{"formula": "B₁₂Br₁₅K₃Sn", "sg": "R3", "xc": "DFT (r2SCAN)", "ΔH_f [eV per atom]": -0.83}